Calculated properties

* Ta3W5 (space group Im-3m), V substituting for Ta, 1 in 12: r2SCAN meta-GGA electronic density of states near the Fermi level (within about 0.4 eV) 0.548 states/eV per atom
* NbW2MoS8 (space group No. 44), Ga_{W}, 1 out of 4: GFN1-xTB (tight binding) (remark: doubtful: it relaxed to a cell whose proportions differ from the given one's by over 8%) electronic density of states near the Fermi level (within about 0.4 eV) 0.571 states/eV per atom
* RuSn2 (space group No. 140), Os_{Ru}, dopant: Os, 25%: WC electronic density of states near the Fermi level (within about 0.4 eV) 0.660 states/eV per atom
* beta-molybdenum digermanide (space group No. 139), Mn_{Ge}, dopant: Mn, 10%: r2SCAN meta-GGA electronic density of states near the Fermi level (within about 0.4 eV) 0.310 states/eV per atom, spin polarization near the Fermi level 33.32 %, total magnetic moment per cell 3.318 Bohr magnetons, maximum local spin moment 3.893 Bohr magnetons
* Sc2IrPt (space group No. 65), V_{Pt}^{0}, 32-atom host supercell: r2SCAN meta-GGA electronic density of states near the Fermi level (within about 0.4 eV) 0.433 states/eV per atom
* Ti4TaV3C4 (space group No. 160), v_{V}^{0}, 24-atom host supercell: DFT (PBEsol) electronic density of states near the Fermi level (within about 0.4 eV) 0.694 states/eV per atom
* TaCu3Zn2 (space group P4/mmm), Ti substituting for Ta, 1 in 4: HSE06 hybrid DFT electronic density of states near the Fermi level (within about 0.4 eV) 0.369 states/eV per atom
* Ti2TaNbC2 (space group P3m1): optB88-vdW electronic density of states near the Fermi level (within about 0.4 eV) 0.744 states/eV per atom
* Mn12Ge5 (space group No. 155), V_{Mn}^{0} (9-fold site), 34-atom host supercell: r2SCAN meta-GGA electronic density of states near the Fermi level (within about 0.4 eV) 0.662 states/eV per atom, spin polarization near the Fermi level -46.52 %, total magnetic moment per cell 80.32 Bohr magnetons, maximum local spin moment 3.860 Bohr magnetons
* IrNi8 (space group No. 139): DFT (PBEsol) electronic density of states near the Fermi level (within about 0.4 eV) 1.467 states/eV per atom, spin polarization near the Fermi level -46.22 %, maximum local spin moment 0.731 Bohr magnetons
* NbV5Mo2 (space group No. 139), v_{V}^{0} (next to 8 V), 32-atom host supercell: HSE06 hybrid DFT electronic density of states near the Fermi level (within about 0.4 eV) 0.978 states/eV per atom
* Mn2FeGaC (space group No. 123): r2SCAN meta-GGA electronic density of states near the Fermi level (within about 0.4 eV) 0.451 states/eV per atom, spin polarization near the Fermi level -27.34 %, maximum local spin moment 3.135 Bohr magnetons